{"formula": "Mg2Sc3MnS8", "sg": "R-3m, No. 166", "case": "neutral antisite Mg on the Sc sublattice, periodic cell with 28 atoms", "xc": "PBEsol+DMFT", "highest long-lived on-site d-electron moment in the paramagnetic (PM) phase [Bohr magnetons]": 3.645, "max. d-shell μ_inst [Bohr magnetons]": 3.813}
{"formula": "L12 TaCo3", "sg": "Pm-3m", "case": "Au substituting for Co, 1 in 24", "xc": "DFT (r2SCAN)", "lattice parameter a [Å]": 3.624, "average distance from the dopant site to its 12 nearest neighbors [Å]": 2.625, "relative variation of the volume per atom [%]": 1.965}
{"formula": "ZrMoGe", "sg": "Pnma", "case": "(001) surface, 4.1 Å film", "xc": "hybrid DFT (HSE06)", "density of states within about 0.2 eV of the Fermi energy [states/eV per atom]": 0.785}
{"formula": "RbFeO6I", "sg": "P312", "xc": "DFT (r2SCAN)", "remark": "doubtful", "directional harmonic mean hole mass ⟨1/mh*⟩⁻¹ [mₑ]": 3.538}
{"formula": "Rb2PdSSe", "sg": "Cmc2_1, No. 36", "xc": "hybrid DFT (HSE06)", "mean atomic volume [Å³/atom]": 29}
{"formula": "μ-Ta6Fe7 (10-11)", "case": "12.3 Å thick film", "xc": "DFT (PBEsol)", "net magnetic moment μ [Bohr magnetons per atom]": 0.7}
{"formula": "palmierite-type Ba3Nb2O8", "case": "substitutional As impurity at the O site (2-fold site), substituted fraction x = 1/16", "xc": "DFT (LDA)", "theoretical widest band gap in the vicinity of the Fermi level [eV]": 2.545, "theoretical gap between the highest occupied and lowest unoccupied levels [eV]": 0.000}
{"formula": "ordered Cs0.5Rb0.5ZnP (11-20)", "sg": "P-3m1, No. 164", "case": "8.1 Å thick film", "xc": "DFT (r2SCAN)", "ionization potential [eV]": 3.4}
{"formula": "Ru4Al3B2", "sg": "P4/mmm, No. 123", "case": "substitutional Ga impurity at the Al site (next to 2 Al, 4 B and 8 Ru), substituted fraction x = 1/12", "xc": "hybrid DFT (HSE06)", "substitutional energy [eV]": 1.4}
{"formula": "Ba4Nb3O10", "sg": "I4/mmm, No. 139", "case": "neutral Ba vacancy (12-fold site), 34 atoms per supercell, pure elements as reference", "xc": "hybrid DFT (HSE06)", "remark": "doubtful: it includes the strain energy of another functional's geometry", "energy of formation [eV]": 2.4}
{"formula": "WC-type NbN", "sg": "P-6m2", "case": "Y substituting for Nb, 1 in 18", "xc": "hybrid DFT (HSE06)", "density of states within about 0.4 eV of the Fermi energy [states/eV per atom]": 0.209}
{"formula": "Co3Zn", "sg": "P-6m2, No. 187", "xc": "DFT (LDA)", "net magnetic moment μ [Bohr magnetons per atom]": 1.0}